Computed values

reaction MoCp2* → Mo(Cp)* + (Cp)* on Mo(321) by harmonic transition-state theory on optB88-vdW//rev-vdW-DF2 (remark: the same calculation in rev-vdW-DF2 missed its lab check on barriers; the barrier may be too low, as DFT didn't follow the whole path) -> log10 of the forward rate constant in s⁻¹ (200 °C) 10.3, log10 of the forward rate constant in s⁻¹ (300 °C) 10.8, log10 of the forward rate constant in s⁻¹ (400 °C) 11.1, log10 of the backward rate constant in s⁻¹ (300 °C, per site at unit coverages) 6.0
dissociation step *CH2CH → *CH2 + *CH on the (10-15) facet of Ru by harmonic transition-state theory on optB88-vdW//rev-vdW-DF2 (remark: the same calculation in rev-vdW-DF2 missed its lab check on barriers) -> log10 of the forward rate constant in s⁻¹ (200 °C) 2.8, log10 of the forward rate constant in s⁻¹ (300 °C) 4.7, log10 of the forward rate constant in s⁻¹ (400 °C) 6.0, log10 of the backward rate constant in s⁻¹ (300 °C, per site at unit coverages) 1.0